Simulation summary

Compound; System; Method; Result
the gas-phase ligand exchange WOF4 + Si2H6 → WH(O)F3 + SiH3SiH2F; -; ωB97X-D3(BJ); "new W–H bond length in the first product 1.71 Å; first-product Mayer bond order for the newly created W–H bond 0.94; q_W (Hirshfeld, product 1) 0.90 e; new Si–F bond length in the second product 1.61 Å; MBO of the newly formed Si–F bond in product 2 1.06; Hirshfeld charge of the reaction-site Si atom in the second product 0.33 e"
reactant complex of the gas-phase ligand exchange WH2Cp2 + Al(CH3)2Cl → WHCp2Cl + AlH(CH3)2; multiplicity: singlet; ωB97X-D3(BJ); "W–H distance (bond broken in the reaction) 1.70 Å; W-H Mayer bond order (bond broken by the reaction) 0.73; Al–Cl distance (bond broken in the reaction) 2.20 Å; Al-Cl Mayer bond order (bond broken by the reaction) 0.99; d(W–Cl) for the bond formed by the reaction 4.19 Å; MBO of the W–Cl bond that forms in the reaction 0.02"
gaseous WHF; name: fluorohydridotungsten; ωB97X-D3(BJ); "W-H internuclear distance 1.727 Å; W-F internuclear distance 1.881 Å; angle between the W–F and W–H bonds 123 degrees"
transition state of the gas-phase ligand exchange WH2Cp2 + Zn(C2H5)2 → WH(C2H5)Cp2 + ZnH(C2H5); on the singlet potential energy surface; ωB97X-D3(BJ); "breaking W–H bond length 1.77 Å; bond order (Mayer) of the W–H bond undergoing cleavage 0.64; breaking Zn–C bond length 2.02 Å; bond order (Mayer) of the Zn–C bond undergoing cleavage 0.80; interatomic distance R(W-C) of the incipient bond 2.90 Å; Mayer bond order of the forming W-C bond 0.20"
gaseous WHCl5⁻; doublet, anion of: pentachlorohydridotungsten; ωB97X-D3(BJ); "W-H internuclear distance 1.689 Å; distance from the W centre to the nearest ligand Cl atom 2.297 Å; maximum centre-to-ligand W–Cl distance 2.363 Å; smallest chlorine–tungsten–chlorine angle 85 degrees; ∠(Cl–W–Cl)_max 173 degrees; smallest angle subtended at tungsten by its chlorine and hydrogen neighbours 72 degrees"
gaseous WHCl3; name: trichlorohydridotungsten; ωB97X-D3(BJ); "W-H internuclear distance 1.669 Å; distance from central W to ligand Cl 2.242 Å; Cl-W-Cl bond angle 117 degrees; angle between the W–Cl and W–H bonds 100 degrees"
gaseous WHCl4; -; PBE0-D3(BJ); "W-H bond length (central atom to ligand) 1.673 Å; shortest W-Cl bond length (center to ligand) 2.211 Å; r_max(W–Cl), central atom to ligand 2.272 Å; q_IAO of the central W 1.14 e; Bader charge of the central W atom 2.13 e"
vapor-phase ligand metathesis of WCl6 with SiH2Cl2 giving WHCl5 and SiHCl3; -; ωB97X-D3(BJ); "new W–H bond length in the first product 1.65 Å; first-product Mayer bond order for the newly created W–H bond 0.87; q_W (Hirshfeld, product 1) 0.53 e; new Si–Cl bond length in the second product 2.03 Å; MBO of the newly formed Si–Cl bond in product 2 1.22; charge on the silicon centre in the second product by Hirshfeld partitioning 0.35 e"
transition state of the gas-phase insertion WH2Cp2 + SiCl2 → WH(SiHCl2)Cp2; on the singlet potential energy surface; ωB97X-D3(BJ); "breaking W–H bond length 2.15 Å; bond order (Mayer) of the W–H bond undergoing cleavage 0.20; interatomic distance R(W-Si) of the incipient bond 2.66 Å; Mayer bond order of the forming W-Si bond 0.65; interatomic distance R(Si-H) of the incipient bond 1.55 Å; Mayer bond order of the forming Si-H bond 0.73"
gaseous WH2F2⁺; doublet, cation of: difluorodihydridotungsten; ωB97X-D3(BJ); "distance from central W to ligand H 1.666 Å; distance from central W to ligand F 1.780 Å; F-W-F bond angle 139 degrees; angle between the W–F and W–H bonds 105 degrees; H-W-H bond angle 83 degrees"
vapor-phase ligand metathesis of WCl6 with BH3 giving WHCl5 and BH2Cl; -; ωB97X-D3(BJ); "new W–H bond length in the first product 1.65 Å; first-product Mayer bond order for the newly created W–H bond 0.87; q_W (Hirshfeld, product 1) 0.53 e"
gaseous WH2Cl; name: chlorodihydridotungsten; ωB97X-D3(BJ); "distance from central W to ligand H 1.714 Å; W-Cl internuclear distance 2.254 Å; angle between the W–Cl and W–H bonds 117 degrees; H-W-H bond angle 111 degrees"
the gas-phase ligand exchange WCl6 + SiH(CH3)3 → WHCl5 + SiCl(CH3)3; -; ωB97X-D3(BJ); "new W–H bond length in the first product 1.65 Å; first-product Mayer bond order for the newly created W–H bond 0.87; q_W (Hirshfeld, product 1) 0.53 e; new Si–Cl bond length in the second product 2.08 Å; MBO of the newly formed Si–Cl bond in product 2 1.09; charge on the silicon centre in the second product by Hirshfeld partitioning 0.39 e"
reactant complex of the gas-phase protolysis WH2Cp2 + HCOOH → WH(HCOO)Cp2 + H2; multiplicity: singlet; ωB97X-D3(BJ); "W–H distance (bond broken in the reaction) 1.71 Å; W-H Mayer bond order (bond broken by the reaction) 0.88; H–O distance (bond broken in the reaction) 1.00 Å; H-O Mayer bond order (bond broken by the reaction) 0.88; d(W–O) for the bond formed by the reaction 3.68 Å; MBO of the W–O bond that forms in the reaction 0.00"
reactant complex of the gas-phase protolysis WH2Cp2 + CH3OH → WH(CH3O)Cp2 + H2; multiplicity: singlet; ωB97X-D3(BJ); "W–H distance (bond broken in the reaction) 1.71 Å; W-H Mayer bond order (bond broken by the reaction) 0.88; H–O distance (bond broken in the reaction) 0.98 Å; H-O Mayer bond order (bond broken by the reaction) 0.93; d(W–O) for the bond formed by the reaction 3.69 Å; MBO of the W–O bond that forms in the reaction 0.00"
transition state of the gas-phase abstraction WH2Cp2 + NH2 → WHCp2 + NH3; S = 1/2 pathway; ωB97X-D3(BJ); "breaking W–H bond length 1.73 Å; bond order (Mayer) of the W–H bond undergoing cleavage 0.77; interatomic distance R(N-H) of the incipient bond 1.82 Å; Mayer bond order of the forming N-H bond 0.15"
vapor-phase ligand metathesis of WCl6 with AlH(CH3)2 giving WHCl5 and Al(CH3)2Cl; -; ωB97X-D3(BJ); "new W–H bond length in the first product 1.65 Å; first-product Mayer bond order for the newly created W–H bond 0.87; q_W (Hirshfeld, product 1) 0.53 e; new Al–Cl bond length in the second product 2.11 Å; MBO of the newly formed Al–Cl bond in product 2 1.14; charge on the aluminum centre in the second product by Hirshfeld partitioning 0.58 e"
gas-phase ligand exchange WH2Cp2 + SiH2Cl2 → WHCp2Cl + SiH3Cl; -; ωB97X-D3(BJ); "length of the reacting W–H bond in the first reactant 1.70 Å; W-H Mayer BO (reacting bond, reactant 1) 0.90; W partial charge in the first reactant (Hirshfeld scheme) 0.17 e; r(Si-Cl) for the reacting bond of reactant 2 2.04 Å; BO_Mayer(Si–Cl) of the reacting bond in reactant 2 1.18; Hirshfeld charge on Si in the second reactant 0.35 e"
gaseous WH; name: tungsten monohydride; ωB97X-D3(BJ); W-H internuclear distance 1.721 Å
gaseous WHF⁺; quartet, cation of: fluorohydridotungsten; ωB97X-D3(BJ); "W-H internuclear distance 1.683 Å; W-F internuclear distance 1.783 Å; angle between the W–F and W–H bonds 116 degrees"
gas-phase reaction WF6 + SiH(NH2)3 → WHF5 + SiF(NH2)3; "second reactant: a molecular model of a hydride on nitride; surface modeled: silicon nitride"; ωB97X-D3(BJ); "new W–H bond length in the first product 1.71 Å; first-product Mayer bond order for the newly created W–H bond 0.95; q_W (Hirshfeld, product 1) 0.91 e; new Si–F bond length in the second product 1.61 Å; MBO of the newly formed Si–F bond in product 2 1.09; charge on the silicon centre in the second product by Hirshfeld partitioning 0.50 e"